DFT results

| Crystal | Case | Functional | Remark | log₁₀ of the uptake selectivity ratio, TiN(100) over SiO2, at 250 °C |
|---|---|---|---|---|
| bare TiN(100) vs. amorphous SiO2 (4.1 OH nm⁻²) | initial uptake of MoOCl4 after the inhibitor bis(dimethylamino)dimethylsilane (100 Pa; a full layer wherever it stays), precursor pressure of 10 Pa | transition-state theory on r2SCAN+rVV10 (no better than guessing on published processes) | this method missed its lab check on sticking probabilities; first steps on ideal surfaces, not a film's selectivity; one patch of a glass that a learned potential made; the slab has a lower form; this approach missed its lab check on selectivity | 7.6 |